crystal & space group & system & functional & remark & formation enthalpy [eV] \\
\hline
La3RhAg2In3 & P31m & neutral Ag vacancy, 27-atom cell, from the pure elements & optB88-vdW & doubtful: it includes the strain energy of another functional's geometry & 0.90 \\